DFT results

| Crystal | Method | Remark | Result |
|---|---|---|---|
| interstitial H in amorphous In-Ga-Zn oxide (In:Ga:Zn = 4:2:3) | HSE06 (relaxed in HSE06) | a learned potential made the glass; not checked against measurements; the RPA puts such levels lower in energy; some of its traps are shallow in r2SCAN, and may ionise in a larger cell | sample-to-sample standard deviation of the ε(+1/-1) charge transition level, each charge state at its most stable site 0.24 eV |
| O-site vacancy in the amorphous phase of InGaZnO4 | HSE06 (relaxed in HSE06) | a learned potential made the glass; not checked against measurements; the RPA puts such levels lower in energy | sample-to-sample standard deviation of the ε(+2/0) charge transition level, each charge state at its most stable site 0.06 eV |
| amorphous indium gallium oxide (In:Ga = 2:1 in atomic ratio) with interstitial hydrogen | HSE06 | a learned potential made the glass; not checked against measurements; the RPA puts such levels lower in energy | std. dev. over samples of the (+1/-1) CTL (lowest-energy site per charge state, hydride sites only at charge -1) 0.13 eV |
| an O vacancy in amorphous In-Ga oxide (In:Ga = 1:5) | DD-PBE0 | a learned potential made the glass; not checked against measurements | sample-to-sample standard deviation of the ε(+2/0) charge transition level, each charge state at its most stable site 0.13 eV |
| amorphous indium gallium oxide (In:Ga = 3:1 in atomic ratio) with interstitial hydrogen | HSE06 | a learned potential made the glass; not checked against measurements; the RPA puts such levels lower in energy | std. dev. over samples of the (+1/-1) CTL (lowest-energy site per charge state, hydride sites only at charge -1) 0.14 eV |
| amorphous gallium zinc oxide (Ga:Zn = 1:5 in atomic ratio) with interstitial hydrogen | DD-PBE0 | a learned potential made the glass; not checked against measurements | std. dev. over samples of the (+1/-1) CTL (lowest-energy site per charge state, hydride sites only at charge -1) 0.17 eV |
| oxygen vacancy in amorphous In–Ga–Zn–O (In:Ga:Zn = 3:2:1) | r2SCAN | a learned potential made the glass; not checked against measurements; the RPA puts such levels lower in energy | sample-to-sample standard deviation of the ε(+2/0) charge transition level, each charge state at its most stable site 0.19 eV |
| an O vacancy in amorphous In-Ga-Zn oxide (In:Ga:Zn = 1:3:6) | HSE06 (relaxed in HSE06) | a learned potential made the glass; not checked against measurements; the RPA puts such levels lower in energy | sample-to-sample standard deviation of the ε(+2/0) charge transition level, each charge state at its most stable site 0.12 eV |
| amorphous gallium zinc oxide (Ga:Zn = 1:2 in atomic ratio) with interstitial hydrogen | HSE06 (relaxed in HSE06) | a learned potential made the glass; not checked against measurements; the RPA puts such levels lower in energy | std. dev. over samples of the (+1/-1) CTL (lowest-energy site per charge state, hydride sites only at charge -1) 0.22 eV; sample-to-sample standard deviation of the ε(+1/-1) charge transition level, each charge state at its most stable site 0.21 eV |
| an O vacancy in amorphous Ga2O3 | HISS | a learned potential made the glass; not checked against measurements | sample-to-sample standard deviation of the ε(+2/0) charge transition level, each charge state at its most stable site 0.24 eV |
| amorphous gallium zinc oxide (Ga:Zn = 2:1 in atomic ratio) with interstitial hydrogen | HSE06 | a learned potential made the glass; not checked against measurements; the RPA puts such levels lower in energy | std. dev. over samples of the (+1/-1) CTL (lowest-energy site per charge state, hydride sites only at charge -1) 0.22 eV; sample-to-sample standard deviation of the ε(+1/-1) charge transition level, each charge state at its most stable site 0.17 eV |
| an O vacancy in amorphous In-Ga-Zn oxide (In:Ga:Zn = 2:1:2) | r2SCAN | a learned potential made the glass; not checked against measurements; the RPA puts such levels lower in energy | sample-to-sample standard deviation of the ε(+2/0) charge transition level, each charge state at its most stable site 0.12 eV |
| H_i in a-In-Ga-Zn-O (In:Ga:Zn = 1:2:1) | HSE06 (relaxed in HSE06) | a learned potential made the glass; not checked against measurements; the RPA puts such levels lower in energy | std. dev. over samples of the (+1/-1) CTL (lowest-energy site per charge state, hydride sites only at charge -1) 0.19 eV; sample-to-sample standard deviation of the ε(+1/-1) charge transition level, each charge state at its most stable site 0.23 eV |
| H_i in a-In-Ga-Zn-O (In:Ga:Zn = 1:1:4) | DD-PBE0 | a learned potential made the glass; not checked against measurements | std. dev. over samples of the (+1/-1) CTL (lowest-energy site per charge state, hydride sites only at charge -1) 0.16 eV |
| oxygen vacancy in amorphous In–Zn–O (In:Zn = 1:2) | HSE06 (relaxed in HSE06) | a learned potential made the glass; not checked against measurements; the RPA puts such levels lower in energy; some of its traps are shallow in r2SCAN, and may ionise in a larger cell | sample-to-sample standard deviation of the ε(+2/0) charge transition level, each charge state at its most stable site 0.15 eV |
| H_i in a-In-Ga-Zn-O (In:Ga:Zn = 1:1:2) | HISS | a learned potential made the glass; not checked against measurements; some of its traps are shallow in r2SCAN, and may ionise in a larger cell | sample-to-sample standard deviation of the ε(+1/-1) charge transition level, each charge state at its most stable site 0.21 eV |
| interstitial H in amorphous In-Zn oxide (In:Zn = 1:1) | r2SCAN | a learned potential made the glass; not checked against measurements; the RPA puts such levels lower in energy | std. dev. over samples of the (+1/-1) CTL (lowest-energy site per charge state, hydride sites only at charge -1) 0.13 eV |
| H_i in a-In-Ga-Zn-O (In:Ga:Zn = 2:3:1) | HSE06 | a learned potential made the glass; not checked against measurements; the RPA puts such levels lower in energy; some of its traps are shallow in r2SCAN, and may ionise in a larger cell | sample-to-sample standard deviation of the ε(+1/-1) charge transition level, each charge state at its most stable site 0.18 eV |
| oxygen vacancy in amorphous In–Ga–Zn–O (In:Ga:Zn = 2:1:3) | HISS | a learned potential made the glass; not checked against measurements; some of its traps are shallow in r2SCAN, and may ionise in a larger cell | sample-to-sample standard deviation of the ε(+2/0) charge transition level, each charge state at its most stable site 0.20 eV |
| oxygen vacancy in amorphous In–Ga–Zn–O (In:Ga:Zn = 5:1:6) | HSE06 | a learned potential made the glass; not checked against measurements; the RPA puts such levels lower in energy; some of its traps are shallow in r2SCAN, and may ionise in a larger cell | sample-to-sample standard deviation of the ε(+2/0) charge transition level, each charge state at its most stable site 0.12 eV |
| oxygen vacancy in amorphous In–Ga–Zn–O (In:Ga:Zn = 3:1:1) | DD-PBE0 | a learned potential made the glass; not checked against measurements; some of its traps are shallow in r2SCAN, and may ionise in a larger cell | sample-to-sample standard deviation of the ε(+2/0) charge transition level, each charge state at its most stable site 0.23 eV |
| amorphous gallium zinc oxide (Ga:Zn = 5:1 in atomic ratio) with interstitial hydrogen | DD-PBE0 | a learned potential made the glass; not checked against measurements | std. dev. over samples of the (+1/-1) CTL (lowest-energy site per charge state, hydride sites only at charge -1) 0.16 eV; sample-to-sample standard deviation of the ε(+1/-1) charge transition level, each charge state at its most stable site 0.15 eV |
| oxygen vacancy in amorphous In–Ga–Zn–O (In:Ga:Zn = 10:1:1) | HISS | a learned potential made the glass; not checked against measurements; some of its traps are shallow in r2SCAN, and may ionise in a larger cell | sample-to-sample standard deviation of the ε(+2/0) charge transition level, each charge state at its most stable site 0.16 eV |
| oxygen vacancy in amorphous In–Ga–Zn–O (In:Ga:Zn = 1:4:1) | HSE06 | a learned potential made the glass; not checked against measurements; the RPA puts such levels lower in energy | sample-to-sample standard deviation of the ε(+2/0) charge transition level, each charge state at its most stable site 0.20 eV |
| an O vacancy in amorphous Ga-Zn oxide (Ga:Zn = 1:1) | r2SCAN | a learned potential made the glass; not checked against measurements; the RPA puts such levels lower in energy | sample-to-sample standard deviation of the ε(+2/0) charge transition level, each charge state at its most stable site 0.15 eV |
| H_i in a-In-Ga-Zn-O (In:Ga:Zn = 1:3:2) | DD-PBE0 | a learned potential made the glass; not checked against measurements; some of its traps are shallow in r2SCAN, and may ionise in a larger cell | sample-to-sample standard deviation of the ε(+1/-1) charge transition level, each charge state at its most stable site 0.19 eV |